Calculated properties

## Mo3Rh (Pm-3n)
HSE06 hybrid DFT results
B0: 290 GPa

## MnOs2Al3 (Cmmm)
DFT (PBEsol) results
B0: 199 GPa

## TaW7 (P4/mmm)
PET-OMAD-S (machine-learned potential) results
B0: 279 GPa

## MgZnSn2Se3Te (Cm)
r2SCAN meta-GGA results
B0: 29 GPa